DFT results

Formula & Case & Functional & Remark & Energy of adsorption, negative when adsorption is favorable [eV] \\
\hline
aniline adsorbed on α-cristobalite SiO2(101) with 4.9 F per nm² & molecularly adsorbed at 0.61 per nm² & ωB97M-V//r2SCAN+rVV10 & not checked against measurements & -0.51 \\
ZrCl4 adsorbed on chlorinated monoclinic HfO2(-111), with 2.3 terminal Cl and 6.9 bridging Cl per nm² & coverage 0.76 per nm², intact & ωB97M-V//r2SCAN+rVV10 & not checked against measurements & -0.66 \\
clean alpha-phase Al$_2$O$_3$(0001) substrate after NF$_3$ adsorption & molecularly adsorbed at 0.73 per nm² & ωB97M-V//r2SCAN+rVV10 & not checked against measurements; at best metastable, as a reacted form is lower in r2SCAN+rVV10 & -0.57 \\
CoCp(CO)2 adsorbed on Si(100)-(2×1), with one F on each dimer atom & coverage 0.85 per nm², intact & HSE06-D3//r2SCAN+rVV10 & not checked against measurements; at best metastable, as a reacted form is lower in r2SCAN+rVV10 & -0.56 \\